Task: estimate the r²SCAN+rVV10 result for HCl-adsorbed a-InGaZnO4 (6.0 HCl/nm², initially bare surface) (cell area 1.16 nm²) (remark: a rebuilt layer, which a real surface needn't reach; from a provisional projection; one patch of a glass that a learned potential made).
Answer: mean Cl-Zn ICOHP (added Cl bonded to 1 Ga and 1 Zn) -1.75 eV, mean Cl-Zn bond order ICOBI (added Cl bonded to 1 Ga and 1 Zn) 0.26, mean Cl-Ga ICOHP (added Cl bonded to 1 Ga and 1 Zn) -3.61 eV and mean Cl-Ga bond order ICOBI (added Cl bonded to 1 Ga and 1 Zn) 0.44